1. epitaxial Ru strained to the in-plane lattice of Au(100): RPBE (remark: the same calculation in r2SCAN+rVV10 missed its lab check on wetting) differential formation energy per atom of monolayer 1, unstrained bulk metal reference (wetting if negative) 1.95 eV, per-atom energy of added monolayer 2 with the unstrained bulk metal as zero -0.31 eV, per-atom energy of added monolayer 3 with the unstrained bulk metal as zero 0.89 eV, excess surface energy of the monolayer-covered substrate over the bare substrate, bulk-metal reference 3.55 J/m^2, per-atom atomization energy of the first adsorbed monolayer, to free atoms and the bare substrate 4.02 eV, energy of the substrate-capped first monolayer relative to the uncapped overlayer, per film atom -0.83 eV